1. MoCrIr₆ in P6̄m2, #187: r²SCAN+SOC orbital moments (spins along c, Mo) -0.003 μB, orbital moments (spins along a, Mo) -0.001 μB
2. Ruddlesden-Popper Ba₂ZrO₄: r2SCAN electron polaron mass 1.4 m_e, hole polaron mass 7.2 m_e
3. AgIrO₃ in P1̄, #2: r2SCAN states at Fermi level with spin-orbit coupling 0.30 per eV per atom
4. CoZn₆ in Fm3̄m, #225: r2SCAN Curie temperature 304 K, mean field temperature 378 K, Curie Weiss temperature 378 K, magnon bandwidth 288 meV
5. ordered ZnTe₀.₂Se₀.₈ in I4̄m2, #119: HSE06+SOC undoped Seebeck coefficient (900 K) -728 μV/K
6. Ni₄PdPt₅ in Pmmm, #47: r²SCAN+SOC orbital moments (spins along b, Pd) 0.009 μB, orbital moments (spins along a, Pd) -0.018 μB
7. ZrCuSiP in P4/nmm: HSE06+SOC undoped Seebeck coefficient (300 K) -4 μV/K
8. Zr3Au2Al in P4/mmm: r2SCAN field gradient Vzz (Au) -17.4 ×10²¹ V/m², field gradient's asymmetry (Au) 0.00, quadrupole coupling size (Au) 230 MHz, highest NQR line (Au) 115 MHz
9. K₂La₂IrO₇ in R3̄c, #167: r2SCAN field gradient Vzz (Ir) 4.13 ×10²¹ V/m², field gradient's asymmetry (Ir) 0.04, quadrupole coupling size (Ir) 81.6 MHz, highest NQR line (Ir) 40.8 MHz
10. Sc₃Ni₈Ir in R3m, #160: r2SCAN field gradient Vzz (Ir) 0.28 ×10²¹ V/m², field gradient's asymmetry (Ir) 0.00, quadrupole coupling size (Ir) 5.56 MHz, highest NQR line (Ir) 2.78 MHz
11. HfIr2Pt in P4/mmm: r2SCAN field gradient Vzz (Hf) -3.22 ×10²¹ V/m², quadrupole coupling size (Hf) 263 MHz, highest NQR line (Hf) 56.3 MHz, field gradient Vzz (Ir) 5.11 ×10²¹ V/m², field gradient's asymmetry (Ir) 0.34
12. lacunar spinel AlMo₄S₈ in F4̄3m, #216: GW (G₀W₀@r²SCAN) calculated band gap with spin-orbit coupling 0.72 eV
13. La6SnO12 in P-1: r2SCAN volume 16.3 Å³ per atom
14. SrNi₂V₂O₈ in R3̄, #148, at a temperature of 300 K: r²SCAN+U frequency below which heat is carried (50%) 95 cm-1
15. BaHfN₂ in P4/nmm, #129, substitutional vanadium on the hafnium site, growth conditions giving the lowest defect formation energy: r²SCAN with HSE06 band edges formation energy with Fermi level at valence band top (charge +1) -0.58 eV, formation energy with Fermi level at valence band top (charge 0) 0.82 eV, formation energy with Fermi level at valence band top (charge -1) 3.55 eV
16. NH4FeBP2O8(OH) in P21/c: r²SCAN+SOC magnetic anisotropy constant 0.019 MJ/m³, magnetic anisotropy energy 0.022 meV per magnetic atom
17. a-Al₀.₇La₀.₃O₁.₅/4H-SiC heterojunction: r2SCAN (remark: a learned potential made the glass) insulator density 4.082 g/cm³, insulator's optical permittivity 3.084
18. SrMn2AsN2 in P-1: r2SCAN field gradient Vzz (Sr) -9.61 ×10²¹ V/m², field gradient's asymmetry (Sr) 0.55, quadrupole coupling size (Sr) 70.9 MHz, highest NQR line (Sr) 11.5 MHz, field gradient Vzz (As) 6.72 ×10²¹ V/m², field gradient's asymmetry (As) 0.61
19. Ba2SrCaNi in P4/mmm: r2SCAN quadrupole coupling size (Sr) 7.89 MHz, highest NQR line (Sr) 1.32 MHz
20. Ca₈PtZn₂ in Cm, #8: r2SCAN field gradient Vzz (Pt) 5.98 ×10²¹ V/m², field gradient's asymmetry (Pt) 0.85
21. Re₂SbO₆ in C2/c, #15, holes: HSE06+SOC Seebeck coefficient at 300 K (doping 1e+18 per cm³) -5 μV/K, Seebeck coefficient at 300 K (doping 1e+19 per cm³) -5 μV/K, Seebeck coefficient at 300 K (doping 1e+20 per cm³) -5 μV/K, Seebeck coefficient at 300 K (doping 1e+21 per cm³) -3 μV/K
22. Ba₆IrPtAg₂ in R3, #146: r2SCAN field gradient Vzz (Ir) -1.52 ×10²¹ V/m², field gradient's asymmetry (Ir) 0.00, quadrupole coupling size (Ir) 30.1 MHz, highest NQR line (Ir) 15.0 MHz, field gradient Vzz (Pt) -1.76 ×10²¹ V/m², field gradient's asymmetry (Pt) 0.00
23. a-Nb₀.₆Zr₀.₄O₂.₃/4H-SiC heterojunction: r²SCAN with hybrid band edges (remark: a learned potential made the glass; this method failed a lab check: barrier for electrons) electron barrier -0.174 eV
24. Ca2Pd3GaGe4 in P-4m2: r2SCAN bulk over shear modulus 5.35, transverse sound speed 1.60 km/s, mean sound speed 1.82 km/s, Debye temperature 203 K
25. zirconium(IV) oxide in Pca2₁, #29, substitutional potassium on the zirconium site, growth conditions giving the lowest defect formation energy: r²SCAN with HSE06 band edges formation energy with Fermi level at valence band top (charge +3) 3.19 eV, formation energy with Fermi level at valence band top (charge +2) 4.18 eV, formation energy with Fermi level at valence band top (charge -1) 6.78 eV, formation energy with Fermi level at valence band top (charge -2) 8.27 eV, formation energy with Fermi level at valence band top (charge -3) 9.85 eV
26. RbK₂U₂S₇ in Cmcm, #63: r²SCAN+rVV10 net magnetic moment 0.08 μB per atom
27. Sc₃Ag₂ in I4/mmm, #139: r2SCAN electrons outside the atoms per formula unit 0.27
28. SrSnV₂O₈ in C2/c, #15, vanadium-on-tin antisite, growth conditions giving the lowest defect formation energy: r²SCAN with HSE06 band edges formation energy with Fermi level at valence band top (charge 0) 0.26 eV
29. CaZnFe(AsO₄)₂(O₂) in P1̄, #2: HSE06 calculated least direct gap 2.58 eV
30. Zr₃Fe₇B₂ in R3̄m, #166: r²SCAN+SOC magnetic anisotropy constant 0.22 MJ/m³, magnetic anisotropy energy 0.031 meV per magnetic atom
31. Ta₄FeRu₃ in I4/mmm, #139: r2SCAN universal anisotropy index 0.18
32. MgAl2Se4 in I-42m: r²SCAN and r²SCAN+rVV10 (remark: signs depend on the cell's orientation) Pockels coefficient (r63) 0.81 pm/V, Pockels coefficient (r41) 0.74 pm/V